Simulation summary

Q: What does LAK on r2SCAN geometries give for an O atom (bonded to 1 In and 2 Ga; 2.94 Å from the defect) at an O vacancy (charge 0; the missing O was bonded to 1 In, 1 Ga and 2 Zn; nearest metals Ga at 1.7 Å, Zn at 1.7 Å, In at 2.6 Å, Zn at 2.8 Å and Ga at 3.7 Å) in melt-quenched amorphous InGaZnO₄ (quench rate 3 K/ps) (remark: such values missed their lab check; a learned potential made the glass)?
A: The quadrupole coupling C_Q of ¹⁷O is 5.10 MHz.